DFT results

## wurtzite-type Al0.75Sc0.25N with gallium substituted on 8.33% of the cation sites, (0001) film, equibiaxial strain 0%, one SQS realization, cell contents Al32Sc12Ga4N48
r²SCAN+rVV10 results
remark: not checked against measurements
lattice constant a: 3.224 Å
lattice constant c: 5.026 Å

## o-HfO2 (Pca2₁, polar), (101) film, +2% epitaxial strain
r²SCAN+rVV10 results
remark: not checked against measurements
lattice constant a: 5.242 Å
lattice constant b: 5.119 Å
lattice constant c: 5.053 Å